Simulation summary

| Crystal | System | Functional | Result |
|---|---|---|---|
| polar orthorhombic Pca21 phase of HfO$_{2}$ codoped with nitrogen on 1.56% and fluorine on 1.56% of the anion sites | stress-free Hf$_{32}$O$_{62}$NF supercell, uniform polarization switching through the Pbcm phase, oxygen passing through the cation planes | r2SCAN+rVV10 | volume per cation site (at the transition state) 32.44 Å³; calculated band gap (at the transition state) 4.43 eV |
| GaN (wurtzite), Ca content 4.17% and Ge content 4.17% of cation sites | stress-free, single Ga$_{44}$Ca$_{2}$Ge$_{2}$N$_{48}$ special quasirandom structure, collective polarization reversal through the hexagonal-BN-like intermediate | r2SCAN+rVV10 | volume per cation site (at the transition state) 22.47 Å³; c/a ratio (at the transition state) 1.403; calculated band gap (at the transition state) 1.72 eV |